Computed values

Formula & Case & Method & Remark & Result \\
\hline
boron-doped wurtzite Al$_{0.67}$Sc$_{0.33}$N (2.08% of cation sites) & stress-free, Al$_{31}$Sc$_{16}$BN$_{48}$ SQS supercell, one configuration & r2SCAN+rVV10 & this method missed its lab check & electromechanical coupling coefficient k_t² 22.1 % \\
AlI3 adsorbed on Cu(111) & - & RPBE//rev-vdW-DF2 & the same calculation in rev-vdW-DF2 missed its lab check on binding energies & harmonic Gibbs free energy of adsorption at 10 Pa and 200 °C 0.35 eV; harmonic Gibbs free energy of adsorption at 10 Pa and 300 °C 0.61 eV; harmonic Gibbs free energy of adsorption at 10 Pa and 400 °C 0.86 eV \\
exit-channel complex of the gas-phase ZnCl$_2$ + AlI$_3$ → ZnClI + AlClI$_2$ ligand exchange & singlet state & PBE0-D3(BJ)//ωB97X-D3(BJ) & not checked against measurements & ΔH(298 K) relative to separated reactants -157.2 kJ/mol \\
atomic oxygen occupying a subsurface interstice of the stepped Ru(10$\bar{1}$5) facet & 1.0 O atoms/nm², lowest-energy site within 2.15 Å below the surface & r2SCAN+rVV10 on rescaled rev-vdW-DF2 geometries & the same calculation in rev-vdW-DF2 missed its lab check on pure metals & O absorption energy relative to H$_2$O(g) − H$_2$(g) (negative if exothermic) 2.02 eV; energy referenced to oxygen adsorbed on the surface 2.92 eV \\
fluorinated monoclinic HfO$_2$($\bar{1}$11) surface (18.3 F/nm²) & N atom (bonded to 2 C, and to Hf of the surface) of intact adsorbed pyridine, adsorption density 0.76 nm⁻² & HSE06 ΔSCF on r2SCAN+rVV10 geometries & its lab check passed, but had no case like this; the surface is metastable, as it has a lower form; a bond of the surface opens & binding energy E$_b$ of the nitrogen 1s level with respect to the vacuum level of the surface without adsorbates (calibrated to one measured line) 406.13 eV \\
GaF$_3$(01$\bar{1}$2) with one added GaF$_3$ unit & reaction Ga* + F* + SiCl4(g) → GaCl* + SiFCl3(g) at the added Ga atom (originally bonded to 6 F), surface unit cell of 2.01 nm² & rev-vdW-DF2//r2SCAN+rVV10 & not checked against measurements & reaction energy of ligand uptake -0.82 eV \\
InGaZnO4 (R3m) with Nb on 6.25% of the Ga sites (7.7×10²⁰ cm⁻³) & crystal with Ga and Zn in separate layers, periodic array of neutral dopants, at the undoped r2SCAN lattice, site symmetry m, no spin-orbit coupling & LAK on r2SCAN geometries & not checked against measurements; another form is close in energy, and other methods may prefer it & mean energy of the second-lowest majority-spin Nb d level in the conduction band (above the valence band edge) 4.13 eV; bottom of the second-lowest majority-spin Nb d level in the conduction band (above the valence band edge) 3.79 eV; top of the second-lowest majority-spin Nb d level in the conduction band (above the valence band edge) 4.49 eV; filling of the second-lowest majority-spin Nb d level in the conduction band 0.0 %; share on Nb of the second-lowest majority-spin Nb d level in the conduction band 59 % \\
prereaction complex for the ligand exchange MoOCl$_3$(g) + BH$_3$(g) → MoH(O)Cl$_2$(g) + BH$_2$Cl(g) & doublet state & ωB97X-D3(BJ) & - & d(Mo–Cl) for the bond broken by the reaction 2.23 Å; Mayer bond order of the Mo–Cl bond broken in the reaction 1.15; d(B–H) for the bond broken by the reaction 1.31 Å; Mayer bond order of the B–H bond broken in the reaction 0.57; Mo–H distance (bond formed in the reaction) 1.92 Å; Mo–H Mayer BO (bond made in the reaction) 0.37 \\
otherwise clean Si(001)-2×1 & loss peak (mostly the Ge-H stretch of GeH bonded to Ge and two Si) in the infrared difference spectrum (after less before, reacting groups only, field normal to the surface, 20 cm-1 line width) of the step H* + H* → H2(g) (at the two atoms of one dimer (Ge-H and Ge-H)), 2.4 nm² cell & r2SCAN+rVV10 & not checked against measurements; this method's intensities are noisy on Si and Ge, and weak ones by twofold or more; the product may have lower forms & I$_{IR}$ lost per cell (one line of equal height) 41 km/mol \\
surface of dried amorphous SiO$_2$, with exposed Si atoms under strain and 1.4 free OH per square nanometre & C atom (bonded to 3 H and Si; one of 3 alike) of intact adsorbed SiMe3(OMe), adsorption density 0.69 nm⁻² & PBEsol ΔSCF on r2SCAN+rVV10 geometries & not checked against measurements; one small patch, and a learned potential made the glass; the surface is metastable, as it has a lower form & core-level C 1s binding-energy shift (relative to C bonded to 3 H and Si in gaseous SiMe3(OMe)) 0.83 eV \\
beta-ZrF$_4$ (100) & reaction Zr* + F* + CH4(g) → Zr(CH3)* + HF(g) at a top Zr atom (originally bonded to 6 F), surface unit cell of 1.54 nm² & ωB97M-V//r2SCAN+rVV10 & not checked against measurements & reaction energy of ligand uptake 2.36 eV \\
the reaction HN(CH3)2* → CH3NHCH2* + H* on Co(0001) & - & rev-vdW-DF2 & not checked against measurements & energy of reaction with all species adsorbed separately -0.05 eV \\
bare C54-TiSi2(001) & Pt atom (bonded to 4 C, and to 2 Si of the surface) of intact adsorbed Pt(MeCp)Me3, coverage 0.64 per nm² & PBEsol ΔSCF on r2SCAN+rVV10 geometries & its lab check passed, but had no case like this; the thin slab distorts; the surface is metastable, as it has a lower form; partly dissociated, with a bond stretched by over 18%; its calibration, in a metal, may not carry over; at best metastable, as a reacted form is lower; less sure for a transition metal in a compound & Fermi-referenced Pt 4f7/2 XPS binding energy calibrated to a single measured peak 72.87 eV \\
amorphous In-Ga-O with In:Ga = 1:2 & Ga atom (bonded to 4 O at 1.81 to 1.87 Å), defect-free quenched configuration #2 & LAK on r2SCAN geometries & such values missed their lab check; a learned potential made the glass & gallium-71 quadrupolar coupling C_Q 16.4 MHz \\
anosovite-type Ta$_3$N$_5$ & C$_\text{Ta}$, Wyckoff position 8f, coordinated by 6 N at 2.09 Å on average & HSE06 & not checked against measurements & transition level ε(−1/+3) measured from the VBM 1.01 eV; transition level ε(−1/+3) measured down from the CBM 1.26 eV \\
4H-SiC & Nb$_\text{C}$, 4H crystal, defect of charge +2 and spin 2S = 1, Nb sitting off the k-type C lattice site & HSE06 (partly with r2SCAN force constants) + T-matrix & not checked against measurements; the defect's scattering is probably a little low; a weak resonance can come from the cell's size; leaves out scattering by the defect's spin or reorientation; from a small supercell, whose images affect the defect strongly & frequency of resonant phonon scattering 4.6 THz \\